[r²SCAN] non-crystalline InGaZnO4, O atom (bonded to 2 In, 1 Ga and 1 Zn; 2.97 Å from the defect) at an O vacancy holding two H (charge 0; as two H on metals; the missing O was bonded to 1 Ga and 3 Zn; nearest metals Zn at 1.7 Å, Zn at 1.9 Å, Zn at 2.5 Å, Ga at 3.1 Å and In at 3.4 Å) (remark: such values missed their lab check; a learned potential made the glass): ¹⁷O NMR quadrupolar coupling parameter C_Q = -1.55 MHz, EFG asymmetry parameter η = 0.12